Simulation summary

When Pb3SSeTe [#156] is calculated with MACE-MPA-0 (machine-learned potential), the volume per atom is 30.9 A^3/atom.

We ran GFN1-xTB (tight binding) on ordered Ge0.75Sn0.25 [#186] and found that its volume per atom is 26.2 A^3/atom.

We ran PBE on cobalt nickel silicide (CoNiSi4) [#166] (+1% (10-10) biaxial strain) and found that its volume per atom is 13.2 A^3/atom.

When Ag5CuSn2 [Pmm2] (-1.5% uniaxial strain along [100]) is calculated with r²SCAN, the volume per atom is 18.0 A^3/atom.